{"compound": "Al2 Rh1 Zr1", "space_group": "P4/mmm", "method": "GGA-PBEsol", "formation energy [eV per atom]": -0.63}